Calculated properties

| formula | symmetry | system | functional | result | experiment |
|---|---|---|---|---|---|
| B$_2$Co$_2$Er | P$\bar{1}$ | - | PBE | density ρ 8.79 g/cc; E$_{compound}$ − E$_{competing}$ phases 34 meV atom⁻¹; density of states at the Fermi level 0.51 per eV per atom | - |
| FeO$_5$Sr$_3$ | Immm | - | r2SCAN+U+rVV10 | ΔH$_f$ -2.57 eV/atom | - |
| NaCuO | I4/mmm | - | r2SCAN | density ρ 3.81 g/cc; E$_{compound}$ − E$_{competing}$ phases -65 meV atom⁻¹; atomization energy per atom 3.71 eV/atom | - |
| MgO$_6$V$_2$ | C2/c | - | r2SCAN | density ρ 3.04 g/cc; E$_{compound}$ − E$_{competing}$ phases -17 meV atom⁻¹; atomization energy per atom 5.80 eV/atom | - |
| Nb$_2$SnTi | P4$_2$/mmc | - | r2SCAN | ΔH$_f$ -0.25 eV/atom | - |
| La3VAs5 | P63/mcm | - | PBE | ΔH$_f$ -1.11 eV/atom | - |
| I$_{10}$NiY$_6$ | P$\bar{1}$ | - | PBEsol, quasi-harmonic to first order | direction-averaged linear CTE at room temperature from PBEsol 22.8 ppm/K; thermodynamic Gruneisen parameter γ$_{th}$ from PBEsol at room temperature 0.99; α$_V$ B$_T$ (300 K, PBEsol) 1.13 MPa/K | - |
| FeRu$_2$V | Fm$\bar{3}$m | - | r2SCAN | ΔH$_f$ -0.22 eV/atom | - |
| η-AuSn$_4$ | Ccce | - | r2SCAN | ΔH$_f$ 0.03 eV/atom | AuSn4 (η, PtSn4 type, Aea2): formation enthalpy = -39.5 kJ/mol |
| CuGaMg$_2$S$_4$ | I$\bar{4}$ | - | HSE06 | calculated minimum direct band gap 3.02 eV | - |
| matlockite-type BrFSr | - | - | HSE06 | calculated minimum direct band gap 6.39 eV; density ρ 4.65 g/cc; E$_{compound}$ − E$_{competing}$ phases -31 meV atom⁻¹ | - |
| Cs$_2$O$_6$PoU | Fm$\bar{3}$m | - | HSE06 | calculated minimum direct band gap 3.15 eV | - |
| nepheline (AlNaO$_4$Si) | - | - | r2SCAN | ε$_{elec}$ from r2SCAN 2.39 | - |
| As$_2$HgLi$_2$Mg | P$\bar{4}$m2 | - | HSE06 | calculated VBM–CBM gap 0.75 eV | - |
| Mn2CoZnC | P4/mmm | - | PBE | calculated VBM–CBM gap 0.00 eV | - |
| GdKO$_2$ | R$\bar{3}$m | - | r2SCAN | ΔE for K$_2$O(s) release 1.23 eV per formula unit | - |
| MnPd$_2$Ti | P4/mmm | - | r2SCAN | calculated VBM–CBM gap 0.00 eV | - |
| RbOs2P2 | I4/mmm | - | r2SCAN+rVV10 | density ρ 8.38 g/cc; E$_{compound}$ − E$_{competing}$ phases -17 meV atom⁻¹; atomization energy per atom 5.45 eV/atom; density of states at the Fermi level 0.42 per eV per atom | - |
| CuScSe$_2$ | P3m1 | - | r2SCAN+D4 | calculated VBM–CBM gap 0.85 eV | - |
| BaMg$_5$Sb$_4$ | P$\bar{3}$m1 | - | HSEsol | calculated minimum direct band gap 1.69 eV; calculated energy gap including spin-orbit interaction 0.61 eV; density ρ 4.34 g/cc; E$_{compound}$ − E$_{competing}$ phases 7 meV atom⁻¹ | - |
| InSe$_3$Si | P2$_1$/c | - | r2SCAN+rVV10 | mean atomic volume 25.2 Å³/atom | - |
| Ir$_3$La$_7$ | P6$_3$mc | - | PBE | mean atomic volume 29.8 Å³/atom | - |
| Ca$_2$MnPdSi | Cmcm | - | r2SCAN | calculated VBM–CBM gap 0.00 eV | - |
| AsBe$_3$GaTe$_3$ | R3m | - | r2SCAN+rVV10 | ΔH$_f$ -0.45 eV/atom | - |
| La$_2$MgS$_6$Si | P2$_1$/c | - | PBE | mean atomic volume 21.2 Å³/atom | - |
| Ni2FeS3 | R-3 | - | r2SCAN | density ρ 5.19 g/cc; atomization energy per atom 4.26 eV/atom | - |
| CoF$_6$LiPd | Cmmm | transition: Curie | r2SCAN linear response | mean-field Curie temperature from linear-response theory 408 K; magnon bandwidth from linear-response theory 126 meV; spin-wave stiffness D from linear response 293 meV Å² | - |
| cubic antiperovskite BrORb$_3$ | - | - | r2SCAN+rVV10 | total magnetic moment per atom 0.00 μB/atom | - |
| Be$_2$N$_3$Nb | Pbcn | - | r2SCAN | density ρ 4.42 g/cc; E$_{compound}$ − E$_{competing}$ phases 35 meV atom⁻¹; atomization energy per atom 5.85 eV/atom | - |
| Co$_8$In$_4$YZr$_3$ | Pm$\bar{3}$m | - | r2SCAN | density ρ 8.39 g/cc; E$_{compound}$ − E$_{competing}$ phases 58 meV atom⁻¹; atomization energy per atom 4.55 eV/atom; density of states at the Fermi level 0.28 per eV per atom | - |
| Te$_2$ThU | P4/mmm | - | PBE | maximum local magnetic moment 2.91 μB; magnetization 0.00 T; abs(P(E$_F$)) 0.0 %; energy gain of the FM state over the most stable alternative spin configuration -53 meV per magnetic atom | - |
| Mg3TeO6 | R-3 | - | r2SCAN+rVV10 | ΔH$_f$ -2.39 eV/atom | - |